Simulation summary

Formula  Space group  Case  Functional  Remark  Result
bond scission in SiHI2* yielding SiI2* + H* on Si-terminated Mo3Si(110) after adsorption of an additional 11.8 Si atoms nm⁻²  -  cell cross-section 1.35 nm^2  RPBE//rev-vdW-DF2  the surface itself rearranges; an adsorbed state may be short-lived  reverse reaction barrier with respect to separately adsorbed products 0.90 eV
GaP (F-43m) with Sn on 3.12% of the Ga sites (7.7×10²⁰ cm⁻³)  -  periodic array of neutral dopants, at the undoped r2SCAN lattice, no spin-orbit coupling  LAK on r2SCAN geometries  the same calculation in HSE06 missed its lab check  optical effective mass of the undoped host in the rigid-band approximation at the same electron concentration 0.443 m_e; rigid-band unscreened plasma energy of the pristine host at equal electron density 1.55 eV
dissociation of adsorbed Ta(CH3)3Cl2 into Ta(CH3)3Cl* and Cl* on Si-terminated TaSi2(10-12) bearing 3.9 N(CH3)2 per nm²  -  cell cross-section 1.53 nm^2  RPBE//rev-vdW-DF2  the reactant is unbound in this method, so this means little  forward activation barrier from the adsorbed reactant 2.14 eV
hydrogen-terminated germanium (111) with one hydrogen atom on every surface atom  -  band of the antisymmetric Mo-O stretch of O bonded to Mo (one mode per cell) at the reacting site after the step Ge-H* + MoO2Cl2 → Ge-MoO2Cl* + HCl, supercell cross-section 1.2 nm²  r2SCAN+rVV10  the product may have lower forms  harmonic frequency ω 973 cm^-1; harmonic vibrational frequency upon H-to-D isotopic substitution 973 cm^-1
BH3 adsorbed on Ru(0001) precovered with 11.8 O per nm²  -  1.02 nm² cell  optB88-vdW//rev-vdW-DF2  the same calculation in rev-vdW-DF2 missed its lab check on clean surfaces  energy of adsorption (negative = exothermic) -1.25 eV; change in E_ads with respect to the pristine surface (positive = less strongly bound) 1.51 eV
low-cristobalite SiO2(101) with 4.9 single silanol groups per square nanometre  -  reaction O-Sc(C5H5)2* + O3 → O-Sc(C5H5)(C5H5O3)* (oxidant's insertion; following O-H* + ScCp3 → O-Sc(C5H5)2* + CpH; the grafted Sc is bonded to one O and one OH of the surface), periodic surface cell, 1.63 nm²  RPBE//r2SCAN+rVV10  not checked against measurements  adsorption energy prior to reaction, negative for binding -0.23 eV; E(product) − E(separated reactants) -0.62 eV; E_rxn at the most stable site found (product vs. separated reactants) -0.73 eV
beta-Ga2O3  C2/m  Fe on Ga's site next to Zn on Ga's site, charge -1, spin 5/2, on the Ga site with 4 O at a mean 1.84 Å and the Ga site with 6 O at a mean 2.00 Å, about C1 symmetry, nucleus: Ga with 6 O at 1.89 to 2.09 Å, 3.02 Å from the atom with the most spin  DD-PBE0 on HSE06 geometries  -  ⁶⁹Ga quadrupole coupling constant -13.1 MHz; ∫(ρ↑ − ρ↓) dV over the atom's Voronoi cell 0.005 electrons
ZnF2 (110) surface  -  ligand transfer F* + SiBr4 → Br* + SiFBr3, which hands Br to a top Zn atom (originally bonded to 5 F), 1.65 nm^2 surface supercell  transition-state theory on ωB97M-V//r2SCAN+rVV10  r2SCAN+rVV10 missed its lab check on barriers  log10 of the rate per vacant site in s⁻¹ for barrier crossing from the gas phase, 1 Torr and 150 °C 2.2; log10 of the rate per vacant site in s⁻¹ for barrier crossing from the gas phase, 1 Torr and 250 °C 1.8; log10 of the rate per vacant site in s⁻¹ for barrier crossing from the gas phase, 1 Torr and 350 °C 1.6; common logarithm of the elementary-step rate constant in s⁻¹ at 150 °C, referenced to the adsorbed state 4.8; common logarithm of the elementary-step rate constant in s⁻¹ at 250 °C, referenced to the adsorbed state 6.2; common logarithm of the elementary-step rate constant in s⁻¹ at 350 °C, referenced to the adsorbed state 7.2
NiAl  Pm-3m, #221  Be incorporated on the Ni sublattice (Be_{Ni}), chemical-potential range limited by precipitation of the pure elements or by vacancies forming spontaneously, without other compounds as competing phases  optB86b-vdW on r2SCAN geometries  not checked against measurements  Be impurity formation energy in the Ni-rich limit, referenced to bulk Be 1.40 eV; Be impurity formation energy in the Al-rich limit, referenced to bulk Be 0.34 eV
I-covered Si(100) at 3.4 I atoms/nm², starting from the clean p(2×2) buckled-dimer surface  -  reaction 1/2 I2(g) → I(surface), 1.18 nm^2 surface supercell  RPA@PBEsol//r2SCAN+rVV10  r2SCAN+rVV10 missed its lab check on metals  coverage-averaged reaction energy, 0 → this coverage -1.92 eV
unmodified RuAl (110) surface  -  ordered monolayer of the thiol C4H10S (R-SH → RS* + ½ H2, R = butyl), grafting density 5.32 molecules/nm², 2 per simulation cell  BEEF-vdW on rev-vdW-DF2 geometries  this kind of calculation missed its lab check; r2SCAN+rVV10's magnetism here may be an artefact; such changes were mostly too negative  WF shift vs. uncoated substrate -1.28 eV
Ti2N  P4_2/mnm, #136  Cl interstitial (Cl_{i}), Cl kicks out one N and occupies its site, Cl2 partial pressure of 1 bar, neglecting compound formation  PBEsol on rescaled r2SCAN geometries  not checked against measurements; the lowest interstitial has a host atom off its site, which may take a high barrier to reach; in the undisturbed crystal it would dissolve less, bind to vacancies more strongly and perhaps move faster  log10 of the equilibrium concentration of dissolved Cl in atoms per host atom at 100 °C -22.7; log10 of the equilibrium concentration of dissolved Cl in atoms per host atom at 400 °C -14.6; log10 of the equilibrium concentration of dissolved Cl in atoms per host atom at 800 °C -10.8
NaCl-type GaN with 4.17% Sr and 4.17% Ti substitution on the cation sublattice  -  zero stress, one Ga44Sr2Ti2N48 special quasirandom structure (SQS)  PBEsol  the same calculation in r2SCAN+rVV10 missed its lab check  energy difference from the wurtzite phase, E − E_wurtzite 742.9 meV per formula unit
RhSi  P2_13, #198  B20 structure, shear plane (001), shear direction [100], other stress components held at zero  r2SCAN  -  minimum optical phonon frequency at Γ (15.8% shear strain, imaginary shown as negative) 2.92 THz
TiSi2  Fddd, #70  F randomly substituted for Si, Si-site fraction 4%, overall site fraction 2.9/100, no phonons, direction-averaged  LDA + Kubo-Greenwood on PBEsol geometries  -  electrical resistivity in the T → 0 limit 80.6 μΩ·cm; residual resistivity per unit defect concentration 28 μΩ cm per % of sites
initially bare m-ZrO2(-111) at an oxygen replacement density of 6.8 nm⁻², with 2 Br taking the place of each O  -  reaction O(surface) + 2 HBr(g) → 2 Br(surface) + H2O(g), 1.33 nm^2 surface supercell  r2SCAN+rVV10  not checked against measurements; a rebuilt layer, which a real surface needn't reach  avg. reaction energy, initial coverage 5.3 nm⁻², final coverage as stated 0.11 eV
(0001)-oriented wurtzite ZnO between short-circuited (110)-oriented CoAl electrodes  -  8 cation planes thick, CsCl-type CoAl strained to fit the film, single domain  r2SCAN+rVV10  not checked against measurements; an interface reacted; carriers spilled into the film in r2SCAN+rVV10, so barriers and fields reflect a pinned band edge, not the interface  P⊥ (E = 0, mid-film structure, vs. layered hexagonal) 88.5 μC/cm²; electric displacement field at the center of the film 91.4 μC/cm²
bare Ir(111)  -  band of the bend of CH bonded to two C, Ir and Ru (mixed with the C-C stretch of CH bonded to two C and Ru; wag of CH2 bonded to C and Ir; the highest in wavenumber of 3 such; one mode per cell) at the reacting site after the step Ru(EtCp)2 → C14H17Ru* + H* (Ru(EtCp)2 dissociates at a C-H bond of an ethyl's CH3), 1.0 nm² cell  r2SCAN+rVV10  the product may have lower forms  contribution of the assigned motion to the band 36 %
Mo2C  Pbcn  Rh on Mo's site, rich limits set by the pure elements or spontaneous vacancies, ignoring other compounds  r2SCAN  not checked against measurements  Rh impurity formation energy in the Mo-rich limit, referenced to bulk Rh 0.90 eV; Rh impurity formation energy in the C-rich limit, referenced to bulk Rh 0.65 eV
Ruddlesden–Popper (RP) compound Ba4Ti3O10  -  (001) film, in-plane biaxial strain of 0%, space group No. 42 (Fmm2), axes of the ideal parent RP cell, a ≤ b  LDA  the same calculation in PBEsol on the r2SCAN+rVV10 structure missed its lab check  ε∞ along a 5.87; ε∞ (E ∥ b) 5.87; c-axis electronic dielectric constant 5.75
amorphous Ru54Al36N10 (a-Ru54Al36N10)  -  static configuration from a melt quench  LDA + Kubo-Greenwood on PBEsol geometries  the same calculation in r2SCAN missed its lab check on glasses; a learned potential made the glass  residual (temperature-independent) part of the resistivity 192 μΩ·cm
threefold-coordinated Ga atom with one dangling bond and three As neighbours, near the interface between Al2O3 and In0.5Ga0.5As(110)  -  1.2 Å into the In0.5Ga0.5As from interface 1, the upper (110) face of In0.5Ga0.5As against Al2O3, total charge +1, reaction: Ga-H + H on an anion → bare Ga + H2  r2SCAN + harmonic transition-state theory  one path at one site in one model; an end point may not be fully relaxed; the products have a lower arrangement; only H's modes are counted, with one too many at the saddle; no tunnelling; not checked against measurements  H/D KIE for the reverse step at 125 °C 1.7; H/D KIE for the reverse step at 400 °C 1.5
Mo(N(CH3)2)4* -> Mo(CH3NCH2)(N(CH3)2)3* + H* on Mo(321) with 6.6×10¹⁴ CO cm⁻² preadsorbed  -  cell cross-section 1.67 nm^2  RPBE//rev-vdW-DF2  -  transition-state energy relative to the gas-phase reactant 1.27 eV; transition-state destabilization relative to the clean surface, both energies referenced to the gas (positive = less stable) 1.65 eV
gaseous SnCl3(OH)  -  name: trichloro(hydroxo)tin  binary-encounter-Bethe (BEB) theory on G0W0 levels//ωB97X-D3(BJ)  not checked against measurements  electron collisional ionisation rate coefficient in a Maxwellian plasma with kT_e = 2 eV 1.9e-16 m³/s; electron collisional ionisation rate coefficient in a Maxwellian plasma with kT_e = 3 eV 2.1e-15 m³/s; electron collisional ionisation rate coefficient in a Maxwellian plasma with kT_e = 5 eV 1.7e-14 m³/s; electron collisional ionisation rate coefficient in a Maxwellian plasma with kT_e = 10 eV 9.8e-14 m³/s